With rev-vdW-DF2, we obtain for the bond-breaking step CH3OH* → CH2OH* + hydrogen adatom on molybdenum (110) with a preadsorbed CH2CHCHCH2 density of 1.8 nm⁻² (surface cell area 1.12 nm²) (remark: this method missed its lab check on clean surfaces' barriers; the layer has a lower arrangement that the search missed) an activation energy (E_a) relative to the adsorbed reactant state of 0.76 eV, an activation barrier for the back reaction starting from separately adsorbed products of 1.50 eV and a coverage-induced shift of the transition-state energy from its clean-surface value, both relative to the gas phase of 0.19 eV.
With rev-vdW-DF2, we obtain for the reaction H2* → 2 H* on Ir(111) precovered with 7.8 CO per nm² (1.03 nm² cell) (remark: this method missed its lab check on clean surfaces' barriers; DFT didn't follow the whole path) an activation energy (E_a) relative to the adsorbed reactant state of 0.17 eV, an activation barrier for the back reaction starting from separately adsorbed products of 0.89 eV and a transition-state energy referenced to the vapour-phase reactant of 0.12 eV.
With optB88-vdW//rev-vdW-DF2, we obtain for SiH4* → SiH3* + H* on Rh(111) precovered with 11.9 F/nm² (surface cell area 1.01 nm²) (remark: the same calculation in rev-vdW-DF2 missed its lab check on clean surfaces' barriers; it may split as it lands) an activation energy (E_a) relative to the adsorbed reactant state of 0.82 eV.
With optB88-vdW//rev-vdW-DF2, we obtain for the reaction CH3OH* → CH3* + OH* on Ru(0001) precovered with 1.3 dmbd per nm² (1.59 nm² cell, dmbd: 2,3-dimethylbutadiene) (remark: the same calculation in rev-vdW-DF2 missed its lab check on clean surfaces' barriers; only an estimate, as no saddle converged) an activation energy (E_a) relative to the adsorbed reactant state of 1.28 eV, an activation barrier for the back reaction starting from separately adsorbed products of 2.03 eV and a transition-state energy referenced to the vapour-phase reactant of 0.60 eV.